{"formula": "ordered ScTa0.5Nb0.5O4", "sg": "#8", "xc": "GGA-PBEsol", "remark": "doubtful", "harmonic average of the effective mass of holes over crystal directions [m0]": 6.994}
{"formula": "cesium sodium platinum arsenide (CsNaPtAs2)", "sg": "#63", "xc": "rMS-RPBEl", "harmonic average of the effective mass of holes over crystal directions [m0]": 0.634}